Compound; Space group; Method; Cell volume per atom [Å^3/atom]
Sc3O4; P-3; DFT-r2SCAN; 12.3
Ti10FeSb5 (titanium iron antimonide); I422; DFT-r2SCAN; 17.9
Ti3VN4; R-3m; DFT-r2SCAN; 9.4
O31PdTe15; P1; HSE06+D3; 14.3
Ni2InGaO5 (nickel indium gallium oxide); C2/m; r2SCAN+U; 10.9
BCFeLu; Pmc21; DFT-r2SCAN; 12.2
Be3Al2B3P3O18; P-62c; DFT-HSE06; 10.1
BaMoO3 (barium molybdenum oxide); P4/mmm; r2SCAN+U; 13.6